First-principles data

Q: What does GGA-PBEsol give for the band of the antisymmetric Mo-Cl stretch of Cl bonded to Mo (the higher in wavenumber of 2 such; one mode per cell) at the reacting site before the step O-MoCl4* + AlEt3 → O-MoEtCl3* + AlEt2Cl (earlier: MoCl5 binds at O-H and loses Cl as HCl) on α-cristobalite SiO2(101) surface with 4.9 single silanol groups per nm² (cell covering 1.6 square nanometres) (remark: not checked against measurements)?
A: The infrared intensity (per cell, field normal to the surface) is 0.2 km/mol.